Calculated properties

| crystal | symmetry | method | polycrystalline transverse sound velocity [km/s] | ΘD (elastic) [K] |
|---|---|---|---|---|
| Mn₃RuIn₄Sn₄ | P4, #75 | MACE-MPA-0 (machine-learned potential) | 2.049 | 247.8 |